Q: What does PBE0-D3(BJ)//ωB97X-D3(BJ) give for the gas-phase dissociative ionization e⁻ + HfCl4(NCMe) → HfCl3(NCMe)⁺ + Cl + 2 e⁻ (NCMe: acetonitrile) (remark: not checked against measurements)?
A: The thermochemical threshold at 0 K is 10.48 eV.

Q: What does B2GP-PLYP-D3(BJ)//ωB97X-D3(BJ) give for the gas-phase reaction e + RuHF → RuH + F⁺ + 2e (remark: not checked against measurements; a ground state's spin is unsure)?
A: The thermochemical threshold at 0 K is 21.74 eV.

Task: estimate the B2GP-PLYP-D3(BJ)//ωB97X-D3(BJ) result for the gas-phase dissociative electron attachment e⁻ + InMe3(NCMe) → InMe3⁻ + MeCN (NCMe: acetonitrile) (remark: not checked against measurements).
Answer: thermochemical threshold at 0 K 0.28 eV

Q: What does ωB97M-V//ωB97X-D3(BJ) give for electron-impact ion-pair formation from gas-phase NOI giving NO⁺ and I⁻ (remark: not checked against measurements)?
A: The thermochemical threshold at 0 K is 6.84 eV.

Q: What does PBE0-D3(BJ)//ωB97X-D3(BJ) give for the gas-phase dissociative electron attachment e⁻ + nBuNH2 → nPr + CH2NH2⁻ (parent molecule: butylamine) (remark: not checked against measurements)?
A: The thermochemical threshold at 0 K is 3.99 eV.

Task: estimate the B2GP-PLYP-D3(BJ)//ωB97X-D3(BJ) result for the gas-phase dissociative electron attachment e⁻ + SnBr → Sn + Br⁻ (remark: not checked against measurements; an atom's spin-orbit lowering may be too small).
Answer: thermochemical threshold at 0 K 0.15 eV

Q: What does ωB97M-V//ωB97X-D3(BJ) give for the gas-phase dissociative electron attachment e⁻ + MoCp2H → MoCp2⁻ + H (remark: not checked against measurements)?
A: The thermochemical threshold at 0 K is 2.16 eV.

Task: estimate the PBE0-D3(BJ)//ωB97X-D3(BJ) result for electron-impact ion-pair formation from gas-phase SnF₂(NH₂) giving SnF(NH₂)⁺ and F⁻ (remark: not checked against measurements).
Answer: thermochemical threshold at 0 K 8.69 eV

Q: What does ωB97M-V//ωB97X-D3(BJ) give for the gas-phase DEA reaction WHF₅ + e⁻ → WF₅⁻ + H (remark: not checked against measurements)?
A: The thermochemical threshold at 0 K is -0.44 eV.

Q: What does CCSD(T)//ωB97X-D3(BJ) give for the gas-phase dissociative ionization e⁻ + AlMe2(OH2) → AlMe(OH2)⁺ + CH3 + 2 e⁻ (remark: not checked against measurements)?
A: The thermochemical threshold at 0 K is 8.67 eV.

Q: What does r²SCAN-D4//ωB97X-D3(BJ) give for the gas-phase dissociative ionization e⁻ + Mo(SiMe3)F5 → MoF5⁺ + SiMe3 + 2 e⁻ (remark: not checked against measurements; the neutral has a lower form)?
A: The thermochemical threshold at 0 K is 11.20 eV.

Task: estimate the PBE0-D3(BJ)//ωB97X-D3(BJ) result for the gas-phase dissociative electron attachment e⁻ + GaMe3(OH2) → GaMe2(OH2)⁻ (as loosely held pieces) + CH3 (remark: not checked against measurements).
Answer: thermochemical threshold at 0 K 2.09 eV

Task: estimate the PBE0-D3(BJ)//ωB97X-D3(BJ) result for the gas-phase dissociative ionization e⁻ + SnMe3(SiCl3) → SnMe2(SiCl3)⁺ + CH3 + 2 e⁻ (remark: not checked against measurements).
Answer: thermochemical threshold at 0 K 9.60 eV

Q: What does r²SCAN-D4//ωB97X-D3(BJ) give for the gas-phase ion-pair formation e⁻ + V(NEtMe) → V⁻ + NEtMe⁺ (rearranged) + e⁻ (remark: not checked against measurements)?
A: The thermochemical threshold at 0 K is 7.93 eV.

Q: What does ωB97M-V//ωB97X-D3(BJ) give for the gas-phase dissociative electron attachment e⁻ + SiH3(OtBu) → SiH2(OtBu) + H⁻ (remark: not checked against measurements)?
A: The thermochemical threshold at 0 K is 3.17 eV.

Q: What does B2GP-PLYP-D3(BJ)//ωB97X-D3(BJ) give for dissociative electron capture by Ti(OH)₃ in the gas phase giving Ti(OH)₂ + OH⁻ (remark: not checked against measurements)?
A: The thermochemical threshold at 0 K is 3.32 eV.

Task: estimate the CCSD(T)//ωB97X-D3(BJ) result for the gas-phase ion-pair formation e⁻ + SiF2I2 → SiF2I⁺ + I⁻ + e⁻ (remark: not checked against measurements).
Answer: thermochemical threshold at 0 K 8.28 eV

Q: What does PBE0-D3(BJ)//ωB97X-D3(BJ) give for the gas-phase ion-pair formation e⁻ + Ir(MeCp) → Ir⁻ + MeCp⁺ + e⁻ (remark: not checked against measurements; a ground state's spin is unsure)?
A: The thermochemical threshold at 0 K is 9.34 eV.

Task: estimate the r²SCAN-D4//ωB97X-D3(BJ) result for the gas-phase dissociative electron attachment e⁻ + C5Me5H → C5Me5⁻ + H (parent molecule: pentamethylcyclopentadiene) (remark: not checked against measurements).
Answer: thermochemical threshold at 0 K 1.90 eV

Q: What does B2GP-PLYP-D3(BJ)//ωB97X-D3(BJ) give for the gas-phase dissociative electron attachment e⁻ + In(SiCl3)Cl2 → InCl2⁻ + SiCl3 (remark: not checked against measurements)?
A: The thermochemical threshold at 0 K is -0.79 eV.

Q: What does PBE0-D3(BJ)//ωB97X-D3(BJ) give for the gas-phase dissociative electron attachment e⁻ + InBr3(NCMe) → InBr2(NCMe)⁻ (as loosely held pieces) + Br (NCMe: acetonitrile) (remark: not checked against measurements)?
A: The thermochemical threshold at 0 K is 0.20 eV.

Task: estimate the B2GP-PLYP-D3(BJ)//ωB97X-D3(BJ) result for gas-phase negative ion formation via e⁻ + SbO₂Cl → SbOCl + O⁻ (remark: not checked against measurements).
Answer: thermochemical threshold at 0 K 0.77 eV

Task: estimate the CCSD(T)//ωB97X-D3(BJ) result for gas-phase negative ion formation via e⁻ + ZnH(NH₂) → Zn(NH₂) + H⁻ (remark: not checked against measurements).
Answer: thermochemical threshold at 0 K 2.80 eV

Q: What does CCSD(T)//ωB97X-D3(BJ) give for the electron-induced heterolytic dissociation InF₃(C₂H₄) → InF₃⁻ + C₂H₄⁺ in the gas phase (remark: not checked against measurements)?
A: The thermochemical threshold at 0 K is 8.77 eV.

Task: estimate the B2GP-PLYP-D3(BJ)//ωB97X-D3(BJ) result for the gas-phase ion-pair formation e⁻ + HNSi → NH⁻ + Si⁺ + e⁻ (parent molecule: iminosilylene) (remark: not checked against measurements).
Answer: thermochemical threshold at 0 K 14.22 eV

Q: What does CCSD(T)//ωB97X-D3(BJ) give for the gas-phase DEA reaction C₂H₆ + e⁻ → C₂H₅⁻ + H (parent molecule: ethane) (remark: not checked against measurements)?
A: The thermochemical threshold at 0 K is 4.50 eV.

Q: What does PBE0-D3(BJ)//ωB97X-D3(BJ) give for the gas-phase DI channel e⁻ + ClOF → 2e⁻ + ClF⁺ + O (remark: not checked against measurements)?
A: The thermochemical threshold at 0 K is 14.23 eV.

Task: estimate the PBE0-D3(BJ)//ωB97X-D3(BJ) result for the reaction NbF₅(PH₃)(g) + e⁻ → NbF₅⁻(g) + PH₃(g) (remark: not checked against measurements).
Answer: thermochemical threshold at 0 K -1.31 eV

Q: What does PBE0-D3(BJ)//ωB97X-D3(BJ) give for the gas-phase dissociative electron attachment e⁻ + HfCp2(OMe) → HfCp(OMe) + Cp⁻ (remark: not checked against measurements)?
A: The thermochemical threshold at 0 K is 2.63 eV.

Task: estimate the ωB97M-V//ωB97X-D3(BJ) result for the gas-phase dissociative electron attachment e⁻ + tBuBr → CH3CBr(CH2)CH3⁻ (as loosely held pieces) + H (parent molecule: tert-butyl bromide) (remark: not checked against measurements).
Answer: thermochemical threshold at 0 K 0.89 eV

Task: estimate the ωB97M-V//ωB97X-D3(BJ) result for the gas-phase dissociative electron attachment e⁻ + CH2SiMe3 → CH3Si(CH)(CH3)2⁻ + H (parent molecule: trimethylsilylmethyl radical) (remark: not checked against measurements).
Answer: thermochemical threshold at 0 K 3.47 eV

Q: What does r²SCAN-D4//ωB97X-D3(BJ) give for the gas-phase dissociative electron attachment e⁻ + CoCl2(OMe2) → CoCl2⁻ + Me2O (remark: not checked against measurements)?
A: The thermochemical threshold at 0 K is -1.69 eV.